Calculated properties

monoclinic zirconium oxide, oxygen-site chlorine paired with zirconium-site aluminum, charge -1, spin 1/2, on the O site with 3 Zr at a mean 2.09 Å, about C1 symmetry, nucleus: Zr with 7 O at 2.05 to 2.30 Å, 3.29 Å from the atom with the most spin; PBEsol on HSE06 geometries (remark: not checked against measurements); ⁹¹Zr quadrupole coupling constant CQ -21.0 MHz